{"compound": "Cs4RbCuO2Te", "space_group": "P4/mmm", "system": "+1.12% shear strain between [110] and [001]", "method": "HSE06", "lowest optical phonon at the zone centre (negative if imaginary) [cm⁻¹]": 29.84}
{"compound": "tetragonal ordered Cs1.5K0.5S", "space_group": "P-4m2, no. 115", "method": "SCAN+rVV10", "calculated band gap [eV]": 2.11}
{"compound": "monoclinic At2Cl", "space_group": "C2, no. 5", "method": "optB86b-vdW", "calculated smallest direct gap [eV]": 0.948}
{"compound": "trigonal MgCd2Zn3Te6", "space_group": "P3m1, no. 156", "method": "HSE06", "energy of formation [eV/atom]": -0.66}
{"compound": "orthorhombic LaAlS2", "space_group": "Pmn2_1, no. 31", "method": "mBEEF", "volume [Å³/atom]": 22.0}
{"compound": "WSSe", "space_group": "P-6m2", "system": "+1.2% shear strain between [1-100] and [0001]", "method": "GFN1-xTB (tight binding)", "remark": "doubtful: it relaxed to a cell whose proportions differ from the given one's by over 8%", "energy relative to the unstrained cell [meV/atom]": 0.122, "shear stress [GPa]": 0.183}
{"compound": "monoclinic MnC2N2SeS", "space_group": "Cm, no. 8", "method": "r2SCAN+rVV10", "remark": "not the ground state", "density [g/cm³]": 2.811, "mean distance to the nearest neighbour [Å]": 1.447, "lattice constant a [Å]": 10.78, "lattice constant b [Å]": 3.938, "lattice constant c [Å]": 6.185, "β of the conventional cell [°]": 101.2}
{"compound": "triclinic SnZr2Se3S3", "space_group": "P1, no. 1", "method": "MACE-MPA-0+D3(BJ) (machine-learned potential)", "remark": "without LO-TO splitting", "top optical phonon [cm-1]": 297}
{"compound": "FrCs2ScF6", "space_group": "I4/m", "method": "HSE06", "calculated band gap [eV]": 8.05}
{"compound": "cubic chromium monogermanide", "space_group": "P2_13, no. 198", "method": "MS-PBEl", "net moment [μB/atom]": 0.91}
{"compound": "CsCl-type RhMn", "method": "HSE12s", "calculated band gap [eV]": 0.00}
{"compound": "AgGaP2S6", "space_group": "C2", "method": "r2SCAN+D3(BJ)", "mean electron mass [m_e]": 0.38}
{"compound": "tetragonal Zr2RuIn", "space_group": "P4/mmm, no. 123", "method": "r²SCAN", "remark": "doubtful", "mean Fermi velocity [10⁵ m/s]": 2.896}
{"compound": "PdGaIn4", "space_group": "P4/mmm", "method": "r²SCAN", "energy of formation [eV/atom]": -0.26}
{"compound": "orthorhombic GeSi2", "space_group": "Imma, no. 74", "method": "r²SCAN", "volume [Å³/atom]": 20.9}
{"compound": "tetragonal ZnAlBO4", "space_group": "I-4, no. 82", "system": "-1.6% biaxial strain in the (001) plane", "method": "HSE06", "calculated smallest direct gap [eV]": 6.484}
{"compound": "tetragonal ZnGa2ZrN4", "space_group": "I-4, no. 82", "method": "HSE06", "remark": "without LO-TO splitting", "top optical phonon [cm-1]": 716}
{"compound": "hexagonal HfCoP", "space_group": "P-6m2, no. 187", "method": "r²SCAN", "remark": "without LO-TO splitting", "top optical phonon [cm-1]": 432}
{"compound": "InSe", "space_group": "C2/m", "system": "-1.5% uniaxial strain along [001]", "method": "HSE06+D3", "lattice constant a [Å]": 11.56, "lattice constant b [Å]": 4.082, "lattice constant c [Å]": 5.030, "density [g/cm³]": 5.760, "mean distance to the nearest neighbour [Å]": 2.666, "shortest distance from Se to its first shell of neighbours [Å]": 2.666, "measured": "unstrained InSe (rhombohedral, R3m): density 5.53 g/cm³"}
{"compound": "monoclinic ordered Si0.5Sn0.5", "space_group": "Cm, no. 8", "system": "at 1.5 GPa", "method": "GFN1-xTB (tight binding)", "remark": "doubtful: this method may have relaxed the cell to another structure than the given one", "lowest optical phonon at the zone centre (negative if imaginary) [cm⁻¹]": 24.73}
{"compound": "hexagonal YPdP", "space_group": "P6_3/mmc, no. 194", "system": "+3% biaxial strain in the (0001) plane", "method": "PET-OMat-S (machine-learned potential)", "energy relative to the unstrained cell [meV/atom]": 25.83, "mean in-plane stress, positive in tension [GPa]": 7.071}
{"compound": "Bi2In2S5O", "space_group": "P1", "system": "-2.25% biaxial strain in the (010) plane", "method": "HSE06", "calculated smallest direct gap [eV]": 2.373}
{"compound": "MnSiO3", "space_group": "Pmma", "system": "on the lattice of CuSiO3", "method": "PBEsol+SOC", "largest spin moment on one atom [μB]": 4.417, "largest orbital moment on one atom, in size [μB]": 0.000}
{"compound": "tetragonal Pd5InP", "space_group": "P4/mmm, no. 123", "method": "PBEsol", "volume [Å³/atom]": 15.2}
{"compound": "stannite copper cadmium tin selenide", "space_group": "I-42m, no. 121", "system": "-3.6% biaxial strain in the (100) plane", "method": "BLYP", "energy relative to the unstrained cell [meV/atom]": 12.59, "mean in-plane stress, positive in tension [GPa]": -2.082}
{"compound": "KRbI2O6", "space_group": "Pm", "method": "PBEsol", "mean electron mass [m_e]": 0.44}
{"compound": "ZnPd2Al4", "space_group": "Cmmm", "method": "r²SCAN", "electron-phonon coupling constant λ": 0.357, "electrons' mean free path at 300 K [nm]": 14.83}
{"compound": "Ge2Si", "space_group": "P-3m1", "system": "+0.75% biaxial strain in the (0001) plane", "method": "r²SCAN", "strain normal to the (0001) plane [%]": -0.266}
{"compound": "ScBr3", "space_group": "Pm-3m", "method": "r2SCAN+D3(BJ)", "calculated smallest direct gap [eV]": 2.881, "measured": "ScBr3 (R-3): optical gap 3.5 eV (p to d band edge, approximate, optical absorption)"}
{"compound": "hexagonal InSbO2", "space_group": "P6_3/mmc, no. 194", "method": "HSE06", "calculated band gap [eV]": 0.00}
{"compound": "trigonal LaAl2Si2", "space_group": "P-3m1, no. 164", "system": "+3% biaxial strain in the (0001) plane, other dimensions held", "method": "r2SCAN-L", "density of states within about 0.2 eV of the Fermi level [states/eV per atom]": 0.385, "energy relative to the unstrained cell [meV/atom]": 16.81, "mean in-plane stress, positive in tension [GPa]": 4.345}
{"compound": "orthorhombic Cu2In", "space_group": "Cmcm, no. 63", "method": "r2SCAN+SOC", "density of states within about 0.2 eV of the Fermi level [states/eV per atom]": 0.266}